According to r2SCAN with semicore states, an O atom (bonded to 1 In, 1 Ga and 2 Zn at 1.90 to 2.48 Å) in amorphous InGaZnO4 of low density (4.75 g/cm³) (defect-free, quenched sample 2) (remark: such values missed their lab check; a learned potential made the glass) has a C_Q(¹⁷O) of 2.97 MHz.